- Pb2TiSnO6 (Fm-3m): PBE+U computed band gap 2.48 eV
- GePt8Si7 (No. 6), -3% strain along [001], no Poisson relaxation: SevenNet-l3i5 (machine-learned potential) energy relative to the unstrained cell 10.01 meV/atom, uniaxial stress, positive in tension -7.163 GPa
- rock-salt gallium monoarsenide (No. 225): DFT-PBEsol density of states at the Fermi level 0.571 states/eV per atom, mean Fermi velocity 9.265 10⁵ m/s
- C4GePb5 (No. 160): DFT (LDA) volume 20.2 Å³ per atom
- SnSi2Ge3 (Cc), +0.75% biaxial strain in the (001) plane: r²SCAN+rVV10 computed band gap 0.59 eV
- Co3NiSi8 (Pm-3m), +2% uniaxial strain along [110]: GFN1-xTB (tight binding) volume 14.0 Å³ per atom
- CNbSiTi (No. 160): PET-OMAD-S (machine-learned potential) elastic constant C44 41.20 GPa, Poisson's ratio (Hill average) 0.340, longitudinal speed of sound in a polycrystal 6.710 km/s, transverse speed of sound in a polycrystal 3.305 km/s, elastic Debye temperature 466.7 K
- hafnium titanium nitride (HfTiN2) (No. 187): WC computed band gap 0.00 eV
- Na3Cr3GeO8 (P2/m), +1% uniaxial strain along [010]: DFT-PBEsol mean electron mass 1.05 electron masses
- hexagonal BaSe3V, -1.5% equibiaxial strain in (0001): DFT-PBE density of states within about 0.2 eV of the Fermi level 0.667 states/eV per atom, spin polarisation near the Fermi level 66.29 %, largest spin moment on one atom 1.217 μB, energy relative to the unstrained cell 3.026 meV/atom, mean in-plane stress, positive in tension -1.244 GPa
- HgCd2S2Se (P3m1), -1.6% biaxial strain in the (0001) plane: DFT-PBEsol energy relative to the unstrained cell 4.193 meV/atom, mean in-plane stress, positive in tension -1.525 GPa
- ScAlO3 (R3m), +2% uniaxial strain along [11-20]: DFT-PBE hole mass (harmonic mean over directions) 0.918 m_e
- lithium hexafluorotitanate (No. 136), -1.5% strain along [100], no Poisson relaxation: SevenNet-l3i5 (machine-learned potential) energy relative to the unstrained cell 0.644 meV/atom, uniaxial stress, positive in tension -1.237 GPa
- lanthanum zirconium bromide (LaZrBr2) (No. 160), -1% equibiaxial strain in (0001): PBE+D3(BJ) strain normal to the (0001) plane 0.554 %
- Al5BSb6 (No. 156): DFT-r2SCAN computed band gap 0.00 eV
- HfW5N6 (C2/m): DFT-PBEsol density 15.34 g/cm³, mean distance to the nearest neighbour 2.083 Å, lattice constant a 9.855 Å, lattice constant b 4.177 Å, lattice constant c 6.317 Å, β of the conventional cell 100.2 °
- nickel manganese oxide (NiMnO3) (No. 146): DFT-PBEsol volume 9.1 Å³ per atom
- lead molybdenum tungsten oxide (Pb2MoWO8) (No. 82), -3% axial strain in the [110] direction: HSE06@PBE computed band gap 3.92 eV
- Cd2SSe (No. 156): GW (G0W0@LDA) computed band gap 1.19 eV
- CdHgS2 (P3m1): HSE03 computed band gap 0.93 eV
- α-quartz silicon(IV) oxide (No. 154): revPBE (remark: doubtful: it includes the strain energy of another functional's geometry) energy of formation -2.69 eV per atom [experiment: formation enthalpy -910.7 kJ/mol, or -3.146 eV/atom (alpha quartz, single crystal, 298.15 K)]
- O2Se2VY (No. 115): MACE-MPA-0 (machine-learned potential) (remark: doubtful: it relaxed to a cell whose proportions differ from the given one's by over 8%) volume 23.1 Å³ per atom
- Ru4Pt2NiAl7 intermetallic (No. 99), -1.6% axial strain in the [110] direction: DFT-r2SCAN mean transverse strain 0.417 %
- LaPtSn (P-62m): PET-OMat-S (machine-learned potential) energy of formation -1.07 eV per atom
- TiTa3O8 (P4/mmm): MACE-MPA-0 (machine-learned potential) volume 10.3 Å³ per atom
- VMn2Al (Pm-3m): DFT-PBE (remark: doubtful) net moment 0.49 μB per atom [experiment: VMn2Al (L2_1, Fm-3m): saturation moment per atom 0.455 μB]
- cadmium zinc sulfide (Cd6ZnS7) (No. 8), +3.38% shear deformation between [100] and [010]: DFT-PBEsol mean distance to the nearest neighbour 2.465 Å, shortest distance from Cd to its first shell of neighbours 2.511 Å, longest distance from Cd to its first shell of neighbours 2.534 Å
- magnesium cadmium sulfide (MgCdS2) (No. 122): DFT-PBEsol lowest optical phonon at the zone centre (negative if imaginary) 63.18 cm⁻¹
- strontium hafnium sulfide (No. 99): SevenNet-l3i5+D3(BJ) (machine-learned potential) energy of formation -1.84 eV per atom
- NbS7SeW3 (No. 8), -2% axial strain in the [100] direction: vdW-DF2 density of states within about 0.4 eV of the Fermi level 0.234 states/eV per atom
- niobium hydride (NbH5) (No. 87): optB88-vdW (remark: doubtful: it includes the strain energy of another functional's geometry) energy of formation 0.58 eV per atom
- Mn2CoPd intermetallic (No. 123): PET-OMat-S (machine-learned potential) shear modulus (Hill average) 65.02 GPa, Young's modulus (Hill average) 170.7 GPa, elastic constant C11 200.6 GPa, elastic constant C12 129.8 GPa, elastic constant C13 124.9 GPa, elastic constant C33 208.9 GPa